We ran r²SCAN on BeCu<sub>2</sub>Mg<sub>3</sub> (space group Fd-3m) and found that its heat of formation is -0.09 eV per atom.

When the O interstitial (O<sub>i</sub>) in Ge<sub>3</sub>Hf<sub>5</sub>Si (space group P6<sub>3</sub>/mcm) is calculated with r²SCAN, the binding energy of a single interstitial O atom is 2.21 eV, the volume change on inserting one O atom is 11.7 Å3 and the O-induced change in net cell magnetic moment (one atom added) is 0.00 μB.